Simulation summary

Within DD-r2SCAN, Mo on Si's site in 4H-SiC [P63mc] (in its lowest form at each charge) (remark: not checked against measurements) is found to have a defect relaxation volume in charge state +2 at EF = E_VBM of 5.2 Å3, a trace of the relaxation volume tensor for q = +2, EF at the CBM of 6.1 Å3, a slope of defect formation energy vs. (001) biaxial tensile strain, charge state +2, Fermi level at VBM of -221 meV/% and a first derivative of the defect formation energy with respect to tensile strain, [100] uniaxial stress, q = +2, Fermi level pinned at the top of the valence band of -88 meV/%. Within HSEsol, substitutional Ga paired with substitutional B in Si-I (charge-state-specific ground-state geometry) (remark: the spin is unsure) is found to have a relaxation volume in charge state 0 of -8.0 Å3, a dE_f/dε for biaxial strain in the (001) plane, tension positive, q = 0 of 62 meV/%, a strain sensitivity of the defect formation energy under [110] uniaxial tensile stress, signed minimum over orientations (q = 0) of 5 meV/% and a maximum ∂E_form/∂ε over orientations, uniaxial tension along [110] with lateral relaxation, charge state 0 of 53 meV/%. Y at the Hf position in monoclinic HfO2 (charge-state-specific ground-state geometry) was studied in HSE (remark: not checked against measurements), where its defect relaxation volume in charge state -1 at EF = E_VBM equals 7.0 Å3, its trace of the relaxation volume tensor for q = -1, EF at the CBM equals 6.9 Å3, its slope of defect formation energy vs. (001) biaxial tensile strain, charge state -1, Fermi level at VBM equals -159 meV/% and its first derivative of the defect formation energy with respect to tensile strain, [100] uniaxial stress, q = -1, Fermi level pinned at the top of the valence band equals -78 meV/%.